{"compound": "a Si vacancy near the interface of SiO2 on 4H-SiC(1-100)", "system": "3.7 Å into the 4H-SiC from interface 1, at a site bonded to 4 C", "method": "hybrid DFT (HSE06)", "remark": "one site in one model; this method missed its lab check", "isotropic C-13 hyperfine coupling of the atom with the largest spin density, charge state -3 [MHz]": 122.1}
{"compound": "C on O's site with added H near the interface of amorphous SiO2 on β-Ga2O3(-201)", "system": "at a depth of 3.2 Å inside the β-Ga₂O₃, measured from interface 1", "method": "hybrid DFT (HSE06)", "remark": "one site in one model; this method missed its lab check", "isotropic C-13 hyperfine coupling of the atom with the largest spin density, charge state +2 [MHz]": 42.6}